Calculated properties

compound & case & theory & Wiberg bond order between the central Si and the leaving Sn & net atomic charge of the silicon centre from intrinsic atomic orbitals [e] & partial charge on the leaving tin from intrinsic atomic orbital analysis [e] \\
\hline
the seventh transition state in the aqueous oxidation of the Si-Sn bond of SiF3-SnH3 (a cluster model of SiGeSn) by HO2⁻ & 3 further explicit waters, etchant at 1 mol/L, multistep oxidation; at this point: Sn-O forms, Si-Sn breaks, O-O breaks and 3 H transfers & ωB97M-V/SMD//B3LYP-D4 & 0.58 & 1.74 & 0.30 \\